At the DFT (PBEsol) level, Se substituting for S (next to 4 Ni) in CoNi5S8 in F-43m (12.5% Se) shows a density of states within about 0.4 eV of the Fermi level of 0.582 states/eV per atom.

According to DFT-LDA, a sheet of TlCl2Br in Cm (1 layer) (remark: doubtful) has an ionization energy of 7.66 eV.